DFT results

- LiGdPtSn [F-43m]: r²SCAN effective mass of electrons 0.90 m_0
- K2Rh3S4 [Fmmm, #69]: r²SCAN effective mass of electrons 4.10 m_0
- C26H22Br2N2O2 [P-1, #2]: r2SCAN+rVV10 effective mass of electrons 5.90 m_0
- Cs4H2BrCl [P2/m, #10]: r2SCAN+rVV10 effective mass of electrons 0.55 m_0
- Ti2I3Cl [Pmn21]: r2SCAN+U+rVV10 effective mass of electrons 6.50 m_0
- NdBi(PO4)2 [I-4m2, #119]: r²SCAN effective mass of electrons 1.40 m_0
- Cs8HBr4Cl3 [R-3m, #166]: r2SCAN+rVV10 effective mass of electrons 0.58 m_0
- La5InS8 [I-4]: r²SCAN effective mass of electrons 1.00 m_0
- BaMn(AsO4)2 [C2/m, #12]: r2SCAN+U effective mass of electrons 15.00 m_0
- SrNb2O6 [P63/mcm]: r²SCAN effective mass of electrons 4.00 m_0
- Li2GeBr4 [Fdd2, #43]: r2SCAN+rVV10 effective mass of electrons 0.63 m_0
- Ca3Ga2As4 [Pnnm]: r²SCAN effective mass of electrons 0.16 m_0
- Eu6TeO12 [R-3, #148]: r²SCAN effective mass of electrons 9.60 m_0
- Ba2YTaS6 [R-3m]: r2SCAN+rVV10 effective mass of electrons 0.40 m_0
- CaMnF6 [R-3, #148]: r2SCAN+U effective mass of electrons 8.50 m_0
- BaAg2Pa2O7 [Immm]: r²SCAN effective mass of electrons 0.69 m_0